Simulation summary

| Formula | Symmetry | Case | Theory | Remark | Mean electron effective mass [m_e] | measured |
|---|---|---|---|---|---|---|
| NbNaO₃ | P4mm, tetragonal | - | GLLB-SC | doubtful | 0.56 | - |
| LuLaH₂O₂S₂ | Pm, monoclinic | - | r²SCAN | - | 1.92 | - |
| AlKSiO₄ | I-4, tetragonal | -1.5% biaxial (001) strain at constant perpendicular cell length | r²SCAN | - | 0.51 | - |
| W2MoSe6 | P-6m2 | +1.5% biaxial strain in the (0001) plane | r2SCAN+D3(BJ) | - | 0.70 | - |
| Ga₂AgNaS₄ | I-42m, tetragonal | - | LDA | - | 0.19 | - |
| Zr₂HfS₅Te | P1, triclinic | (001) plane strained biaxially by +1% | HSE06+D3 | doubtful | 0.65 | - |
| NbTaLa₂N₄O₂ | Pm, monoclinic | - | r²SCAN | - | 0.80 | - |
| Bi₄SrBaO₈ | Cm, monoclinic | - | rev-vdW-DF2 | - | 0.45 | - |
| BiSrCsBr₆ | P-31c, trigonal | lattice fixed to that of CsCaBiBr₆ | r²SCAN | - | 2.14 | - |
| Ag₂KPCl₆ | R3, rhombohedral | - | TASK | - | 3.32 | - |
| ScMnCl5 | C2/c | - | GGA-PBEsol | doubtful | 1.87 | - |
| Zn₃Mg₂S₅ | Imm2, orthorhombic | uniaxially strained by +1% along [010] | GGA-PBEsol | - | 0.20 | - |
| C₂₄H₂₀Si | P-42₁c, tetragonal | (110) plane strained biaxially by -1% | r2SCAN+D3(BJ)-ATM | - | 1.84 | - |
| CO2 | P42/mnm | at 4 GPa | PBEsol+D3 | - | 1.14 | - |
| Bi₃SbS₃ | P2₁/m, monoclinic | (100) plane strained biaxially by +2% | GGA-PBEsol | - | 0.11 | - |
| Ag₃PS₄ | Pmn2₁, orthorhombic | [001]–[010] shear strain: +4.5% | r²SCAN | - | 0.25 | - |
| Cd₂Cu₂Cs₂Se₃S | Cm, monoclinic | uniaxially strained by +2.25% along [100] | LMBJ | - | 0.41 | - |
| Cs2KAg3O6 | C2/m | - | GGA-PBEsol | doubtful | 1.06 | - |
| Tl₂LaAcTe₃Se | C2/m, monoclinic | Cm atomic arrangement with 42% mixed pairs | r²SCAN | - | 0.77 | - |
| pyrite-type SnO₂ | Pa-3, cubic | - | HSE06 | - | 0.19 | SnO2 (rutile, P42/mnm): electron mass = 0.24 m_e |
| CsRb3P2Br10 | Pmm2 | - | HSE06 | doubtful | 0.64 | - |
| AgScSrTe₃ | P2₁/m, monoclinic | - | r²SCAN | - | 0.50 | - |
| C₅H₅ClIAs | P2₁/m, monoclinic | at a pressure of 1 GPa | PBEsol+D3(BJ) | doubtful | 1.63 | - |
| HfAc₂N₂Te₂ | I4/mmm, tetragonal | - | revTPSS | doubtful | 0.29 | - |